## tetragonal Zr₄N₅ in I4/m, -0.8% biaxial strain parallel to (001)
r²SCAN results
volume: 13 Å³/atom

## Hf2OsAl3 in P63/mmc
optPBE-vdW results
volume: 17 Å³/atom